Computed values

At the PBE level, ordered Hf1.5Zr1.5O (space group P321, no. 150) (1/1 SL) (remark: doubtful: it includes the strain energy of another functional's geometry) shows a formation enthalpy of -1.38 eV/atom.

At the PBE level, Co3GeSi (space group P3m1, no. 156) (2/2 SL) (remark: doubtful: it includes the strain energy of another functional's geometry) shows a formation enthalpy of -0.18 eV/atom.

At the PBE+D3 level, Li2BaSi (space group Pmmn) (remark: doubtful: it includes the strain energy of another functional's geometry) shows a formation enthalpy of -0.32 eV/atom.

According to PET-OMAD-S (machine-learned potential), GeScSiV (space group P2_1, no. 4) (2/2 SL) has a formation enthalpy of -0.59 eV/atom.

At the PBEsol level, Cd3ZnS2TeSe (space group Pm) (1 + 1 superlattice) (remark: doubtful: it includes the strain energy of another functional's geometry) shows a formation enthalpy of -0.55 eV/atom.

According to PBEsol, AgAlTe2 (space group I-42d, no. 122) (remark: doubtful: it includes the strain energy of another functional's geometry) has a formation enthalpy of -0.28 eV/atom.

According to PET-OMat-S+D3(BJ) (machine-learned potential), hexagonal antiperovskite Ba3BiN has a formation enthalpy of -0.85 eV/atom.

According to r2SCAN, CMoNbSi (space group P3m1, no. 156) has a formation enthalpy of -0.21 eV/atom.

According to RPBE, Cu2OS (space group P-4m2, no. 115) (remark: doubtful: it includes the strain energy of another functional's geometry) has a formation enthalpy of -0.17 eV/atom.

According to PBEsol, NaCl-type MgSe has a formation enthalpy of -1.32 eV/atom. In experiments on it, the formation enthalpy is -272 kJ/mol, or -1.41 eV/atom (NaCl type (B1), 298 K).

At the PBEsol level, ClFTi (space group P6_3/mmc, no. 194) (remark: doubtful: it includes the strain energy of another functional's geometry) shows a formation enthalpy of -1.93 eV/atom.

According to MACE-MPA-0 (machine-learned potential), BInN2 (space group P3m1, no. 156) has a formation enthalpy of 0.13 eV/atom.